| compound | space group | functional | enthalpy of formation [eV/atom] |
|---|---|---|---|
| rhombohedral InZnP | R-3m, rhombohedral | r²SCAN | -0.15 |
| orthorhombic AuPd2Zr | Pmmn, orthorhombic | r²SCAN | -0.74 |
| tetragonal AlPd3La2Si4 | P-4m2, tetragonal | r²SCAN | -0.88 |
| C6H11N3 | C2/c | r²SCAN+rVV10 | -0.11 |
| rhombohedral PuSc3Li4Se8 | R-3m, rhombohedral | r²SCAN | -1.80 |
| monoclinic Ir4Ru3Fe | C2/m, monoclinic | r²SCAN | -0.01 |
| orthorhombic BiBa4I5 | Immm, orthorhombic | r²SCAN+rVV10 | -1.85 |
| monoclinic Ba2AgB2O6 | C2/m, monoclinic | r²SCAN | -2.48 |
| tetragonal Ni12VSi3 | P4/mmm, tetragonal | r²SCAN | -0.38 |
| Fr2Cu2Cl5 | Imma | r²SCAN+rVV10 | -1.43 |
| monoclinic TiU3Na4N8 | C2, monoclinic | r²SCAN | -1.21 |
| tetragonal In2MnCuTe4 | I-42m, tetragonal | r²SCAN+rVV10 | -0.31 |
| monoclinic Y2DyLi3S6 | C2/m, monoclinic | r²SCAN | -2.12 |
| triclinic PHSeS | P1, triclinic | r²SCAN+rVV10 | -0.09 |
| orthorhombic NpInAgS4 | Imma, orthorhombic | r²SCAN | -1.10 |
| Sc3SnO | Pm-3m | r²SCAN | -1.61 |
| monoclinic NpScRb2Te4 | P2/m, monoclinic | r²SCAN+rVV10 | -1.44 |
| tetragonal CuTl2CsCl5 | I422, tetragonal | r²SCAN+U+rVV10 | -1.28 |
| monoclinic Au8Mg2Ca | C2/m, monoclinic | r²SCAN | -0.47 |
| orthorhombic PuZnKSe3 | Cmcm, orthorhombic | r²SCAN+rVV10 | -1.48 |
| monoclinic Pt2Ni5Co5 | C2/m, monoclinic | r²SCAN | -0.04 |
| tetragonal AuPd2Ni | P4/mmm, tetragonal | r²SCAN | 0.01 |
| cubic ZrCdF6 | Fm-3m, cubic | r²SCAN | -3.44 |
| orthorhombic RuHfGe2 | Pbam, orthorhombic | r²SCAN | -0.58 |